Simulation summary

Formula, Symmetry, System, Theory, Remark, Result
Rb5CoTeO2, P4/mmm, "neutral rubidium vacancy defect (VRb) (10-fold site), periodic cell with 36 atoms", r²SCAN+rVV10, -, cell spin magnetic moment 9 μ_B; largest single-site spin moment (m_max) 1.911 μ_B
calcium copper aluminum germanide (Ca2Cu4AlGe3), P-4m2, "neutral aluminum on the copper site (AlCu) (site 3 of 3), relative to the pure elements, supercell of 30 atoms", r2SCAN, -, formation energy 0.22 eV
titanium nickel silicide (TiNi2Si6), P-3m1, "neutral silicon vacancy defect (VSi) (next to 1 Ni, 3 Si and 3 Ti), periodic cell with 36 atoms", r2SCAN, -, density of states within about 0.4 eV of the Fermi energy 0.298 states/eV per atom
Zr-W compound ZrW2, P6_3/mmc, -, HSE06, -, density of states within about 0.4 eV of the Fermi energy 0.378 states/eV per atom
magnesium cadmium zinc sulfide (MgCd2Zn2S5), Imm2, "(010) slab, 7.9 Å thick film", PBEsol, -, electron affinity χ 4.01 eV
AgCuSbS4, Imma, "neutral Sb-on-Cu antisite, 28-atom cell", v2-sregTM, -, density of states within about 0.4 eV of the Fermi energy 0.456 states/eV per atom
Ta-Rh compound TaRh, P2_1/m, "tungsten atom occupying a tantalum lattice site (WTa), substitution level 1/16", SOGGA, -, density of states within about 0.4 eV of the Fermi energy 0.732 states/eV per atom
strontium metasilicate (SrSiO3), Pna2_1, "antimony atom occupying a silicon lattice site (SbSi), substitution level 1/8", r2SCAN, -, ΔE_sub 6.66 eV
lanthanum palladium telluride (La2Pd2Te), P4/mbm, -, MACE-MPA-0 (machine-learned potential), -, formation energy from the elements -1.05 eV atom⁻¹
Ba-Mg-Pt compound BaMg5Pt2, Immm, "(010) slab, 4.1 Å thick film", PBEsol, doubtful, density of states within about 0.2 eV of the Fermi energy 0.542 states/eV per atom
YAlN2, Pna21, -, HSE06, -, lattice parameter along the a axis 5.959 Å; b-axis lattice constant 6.993 Å; unit-cell edge length c 5.237 Å
InGa5Se2S4, Cm, "nanosheet, layer number N = 1", r²SCAN+D3(BJ), -, formation energy from the elements -0.71 eV atom⁻¹
lanthanum iron aluminum oxide (La2FeAlO6), R-3, "neutral interstitial hydrogen (H_i), relative to the pure elements, supercell of 40 atoms", PBEsol, not the ground state, formation energy 0.69 eV
bismuth ruthenium oxide (BiRu3O6), R3, "iron atom occupying a ruthenium lattice site (FeRu) (site 2 of 3), substitution level 1/9", r²SCAN+rVV10, "doubtful: the cells may be in different spin or electronic states, so their differences needn't come from the stated change", ΔE_sub -1.71 eV
platinum telluride (PtTe5), Cmmm, "(100) slab, 8.2 Å thick film", PBEsol, -, E_vac − E_F 4.72 eV
cadmium zinc tin oxide (Cd3ZnSn2O8), Imm2, -, HSE12s, -, calculated largest gap near E_F 2.367 eV; calculated occupied-unoccupied gap 2.367 eV
Hf-Cu-In compound Hf2CuIn, I4/mmm, "(100) slab, 6.6 Å thick film", PBEsol, -, E_vac − E_F 4.17 eV
Ta2NbWSe8, Pmm2, -, LDA, -, density of states within about 0.4 eV of the Fermi energy 0.595 states/eV per atom
(100)-oriented MgHg4STe4 surface, I-4m2, 4.5 Å thick film, PBEsol+D3, doubtful: it includes the strain energy of another functional's geometry, surface energy σ 0.37 J/m^2
CoNiB, Fdd2, "(010) surface, 9.2 Å film", PBEsol, -, E_vac − E_F 5.39 eV
La-Rh-Zn compound La2Rh3Zn, R-3m, "aluminum atom occupying a zinc lattice site (AlZn), substitution level 1/4", r2SCAN, -, lattice parameter along the a axis 5.754 Å; unit-cell edge length c 11.92 Å; average distance from the impurity site to the 6 nearest atoms 2.564 Å; ΔV_atom/V_atom 0.399 %
Fe-Co-Pt-Ni compound Fe2CoPt3Ni2, Pmmm, "manganese atom occupying an iron lattice site (MnFe), substitution level 1/8", r2SCAN, -, ΔE_sub -0.53 eV
hafnium titanium boride (HfTi2B4), Immm, "zirconium atom occupying a titanium lattice site (ZrTi), substitution level 1/10", r2SCAN, -, ΔE_sub 0.63 eV
Nb-V-Ir compound Nb4VIr5, P4/mmm, -, PET-MAD-S 1.6 (machine-learned potential), -, atomic volume 15.5 Å3/atom
La-Rh-Hg compound La2Rh3Hg, R-3m, -, HSE12s, -, calculated E_g 0.00 eV
YSiO, R-3m, -, r2SCAN, doubtful, electron effective mass 0.78 m_0
Hf-Rh-Co compound Hf3RhCo2, P4/mmm, "neutral cobalt vacancy defect (VCo), periodic cell with 24 atoms", r2SCAN, -, density of states within about 0.4 eV of the Fermi energy 0.590 states/eV per atom; spin polarisation in the vicinity of the Fermi level 40.92 %; cell spin magnetic moment 7.241 μ_B; largest single-site spin moment (m_max) 1.533 μ_B
W-Cr compound W3Cr2, P4/mmm, "(110) slab, 6.4 Å thick film", r2SCAN, -, surface energy σ 3.55 J/m^2
W-Co-Rh compound W3Co2Rh, P-1, -, PBEsol, -, atomic volume 13.3 Å3/atom
Hf4GeSi, I422, "neutral hafnium vacancy defect (VHf), relative to the pure elements, supercell of 24 atoms", TPSS, doubtful: it includes the strain energy of another functional's geometry, formation energy 4.56 eV
cadmium mercury oxide (Cd2HgO3), R-3m, "(10-10) slab, 3.9 Å thick film", PBEsol, -, density of states within about 0.2 eV of the Fermi energy 0.371 states/eV per atom
CdGePAs, Cc, "(010) surface, 16.5 Å film", N12, doubtful: it includes the strain energy of another functional's geometry, surface energy σ 0.53 J/m^2